Mo$_4$S$_5$Se$_3$ in #8 by vdW-DF2 => direction-averaged hole mass m$_h$ (harmonic mean) 0.960 m_0
Bi$_2$RuFeO$_6$ in #123, pressurized to 8 GPa by vdW-DF-C09 => calculated band gap E$_g$ 0.00 eV